{"compound": "Y5Ge3C", "space_group": "P63/mcm", "system": "Sn substituting for Ge, 16.7% Sn", "method": "PBEsol", "average DOS within approximately ±0.4 eV of the Fermi level [states/eV per atom]": 0.555}
{"compound": "NbWS3Se", "space_group": "P3m1", "method": "MS-PBEl", "average DOS within approximately ±0.4 eV of the Fermi level [states/eV per atom]": 0.375}
{"compound": "cubic ZnNiRhSc", "space_group": "F-43m, #216", "system": "Ni-site Pd, 1 out of 8", "method": "HSEsol", "average DOS within approximately ±0.4 eV of the Fermi level [states/eV per atom]": 0.358}
{"compound": "orthorhombic AlPd4La", "space_group": "Cmmm, #65", "system": "La-site Sc, 1 out of 6", "method": "HSE06", "average DOS within approximately ±0.4 eV of the Fermi level [states/eV per atom]": 0.294}
{"compound": "hexagonal MnZr6Si2", "space_group": "P-62m, #189", "method": "LDA", "average DOS within approximately ±0.4 eV of the Fermi level [states/eV per atom]": 1.075}
{"compound": "hexagonal Pt3CaB", "space_group": "P-6m2, #187", "system": "neutral H interstitial, 30 atoms/cell", "method": "PBEsol", "average DOS within approximately ±0.4 eV of the Fermi level [states/eV per atom]": 0.239}
{"compound": "monoclinic NbSn2VS8", "space_group": "P2/m, #10", "system": "S-site Se (site 2 of 4), 1 out of 16", "method": "r2SCAN+D3(BJ)", "average DOS within approximately ±0.4 eV of the Fermi level [states/eV per atom]": 0.179, "spin polarization near E_F [%]": 77.68, "net magnetic moment of the simulation cell (spin only) [μ_B]": 3.998, "maximum local spin moment [μ_B]": 1.624}
{"compound": "trigonal RhSc6As2", "space_group": "P31m, #157", "system": "Sc-site Ti (12-fold site), 1 out of 18", "method": "AM05", "average DOS within approximately ±0.4 eV of the Fermi level [states/eV per atom]": 1.129}